Simulation summary

Crystal; Space group; System; Theory; Result
Sn₂Pb₃Si₃; P3m1, trigonal; -; LDA; density of states within about 0.2 eV of the Fermi energy 0.133 states/eV per atom
ZrSnSe₄; -; 2D slab; vdW-DF2; density of states within about 0.2 eV of the Fermi energy 0.201 states/eV per atom
W2Ni; Fm-3m; -; GGA-PBEsol; "density of states within about 0.2 eV of the Fermi energy 1.210 states/eV per atom; mean Fermi velocity ⟨vF⟩ 3.925 10⁵ m/s"
AlCu; P-6m2; -; GGA-PBE; "density of states within about 0.2 eV of the Fermi energy 0.238 states/eV per atom; mean Fermi velocity ⟨vF⟩ 8.172 10⁵ m/s"